Computed values

NiSi(010)/Si(001) junction with Er replacing Ni at the interface, 0.84×10¹⁴ cm⁻² / DFT-r2SCAN (remark: another sort of site lies lower; an idealized interface; this method failed its lab check) / interfacial segregation energy relative to bulk NiSi: -1.88 eV / ΔΦBn (doped − undoped): -0.06 eV